1. Ta2Zn [Fmmm]: MACE-MPA-0 (machine-learned potential) Hill-averaged shear modulus G_H 48.96 GPa, Young's modulus E in the Hill approximation 131.1 GPa, ν_VRH 0.339, polycrystalline P-wave velocity 3.781 km s⁻¹, transverse acoustic velocity v_T in polycrystalline form 1.866 km s⁻¹, Θ_D (elastic) 243.4 K
2. Mg6S3SeTe2 [Cm]: PET-OMat-S (machine-learned potential) Hill-averaged shear modulus G_H 15.45 GPa, Young's modulus E in the Hill approximation 41.42 GPa, ν_VRH 0.341, polycrystalline P-wave velocity 4.664 km s⁻¹, transverse acoustic velocity v_T in polycrystalline form 2.293 km s⁻¹, Θ_D (elastic) 255.1 K
3. Ir2As3N [P21]: SevenNet-l3i5 (machine-learned potential) (remark: doubtful: it relaxed to a cell whose proportions differ from the given one's by over 8%) Hill-averaged shear modulus G_H 38.42 GPa, Young's modulus E in the Hill approximation 105.1 GPa, ν_VRH 0.367, polycrystalline P-wave velocity 4.220 km s⁻¹, transverse acoustic velocity v_T in polycrystalline form 1.933 km s⁻¹, Θ_D (elastic) 253.3 K
4. Mn5CoNi [R3m]: MEAM (force field) Hill-averaged shear modulus G_H 49.03 GPa, Young's modulus E in the Hill approximation 132.8 GPa, C11 237.2 GPa, C12 116.8 GPa, C13 104.8 GPa, C33 240.9 GPa
5. TiAgCoCu [Pmmm]: MACE-MPA-0 (machine-learned potential) (remark: doubtful: it relaxed to a cell whose proportions differ from the given one's by over 8%) Hill-averaged shear modulus G_H 39.81 GPa, Young's modulus E in the Hill approximation 108.4 GPa, ν_VRH 0.361, polycrystalline P-wave velocity 4.715 km s⁻¹, transverse acoustic velocity v_T in polycrystalline form 2.198 km s⁻¹, Θ_D (elastic) 305.6 K
6. In3B2SbAs4 [Imm2]: MACE-MPA-0 (machine-learned potential) Hill-averaged shear modulus G_H 17.29 GPa, Young's modulus E in the Hill approximation 47.31 GPa, ν_VRH 0.368, empirical-model Hv 2.611 GPa, polycrystalline P-wave velocity 3.867 km s⁻¹, transverse acoustic velocity v_T in polycrystalline form 1.767 km s⁻¹
7. CoIr6Al [P4/mmm]: PET-OMat-S (machine-learned potential) Hill-averaged shear modulus G_H 153.9 GPa, Young's modulus E in the Hill approximation 390.0 GPa, C11 425.7 GPa, C12 198.2 GPa, C13 199.3 GPa, C33 464.2 GPa
8. CoPS [Pca21]: PET-OMat-S (machine-learned potential) Hill-averaged shear modulus G_H 112.2 GPa, Young's modulus E in the Hill approximation 269.6 GPa, ν_VRH 0.202, polycrystalline P-wave velocity 7.663 km s⁻¹, transverse acoustic velocity v_T in polycrystalline form 4.685 km s⁻¹, Θ_D (elastic) 651.6 K
9. ordered AlP0.4As0.6 [I-4m2]: PET-MAD-S 1.6 (machine-learned potential) Hill-averaged shear modulus G_H 42.61 GPa, Young's modulus E in the Hill approximation 106.8 GPa, C11 137.7 GPa, C12 25.50 GPa, C13 53.10 GPa, C33 110.5 GPa
10. TaW8 [I4/mmm]: EAM (force field) Hill-averaged shear modulus G_H 145.1 GPa, Young's modulus E in the Hill approximation 373.6 GPa, C11 474.9 GPa, C12 203.5 GPa, C13 201.4 GPa, C33 476.7 GPa
11. Co3Au3In2 [Pm]: MACE-MPA-0 (machine-learned potential) Hill-averaged shear modulus G_H 24.42 GPa, Young's modulus E in the Hill approximation 67.76 GPa, ν_VRH 0.387, polycrystalline P-wave velocity 3.225 km s⁻¹, transverse acoustic velocity v_T in polycrystalline form 1.382 km s⁻¹, Θ_D (elastic) 183.8 K
12. CrP2 [P-6m2]: vdW-DF3-opt1 Hill-averaged shear modulus G_H 78.18 GPa, Young's modulus E in the Hill approximation 198.4 GPa, C11 185.7 GPa, C12 90.10 GPa, C13 90.08 GPa, C33 472.9 GPa